Calculated properties

At the level of a mean-field microkinetic model on optB88-vdW//rev-vdW-DF2 (worse than guessing on published processes), thermal atomic layer deposition of TiN from Ti(CH3)Cl3 followed by (CH3)2NNH2 on the mixed N/Ti-terminated TiN(100) surface (doses: 10 Pa for 2 s then 100 Pa for 10 s, with 5 s purges) (remark: this model missed its lab check; the model lacks some of a nitride's states, so a lack of growth may be false; growth from the precursor alone may be false; the model has no sink for the precursor's carbon, so any that stays limits growth; self-limited growth) shows a net growth per cycle (GPC) of N at 400 °C of 1.4 atoms/nm² and a net growth per cycle (GPC) of Ti at 400 °C of 1.4 atoms/nm².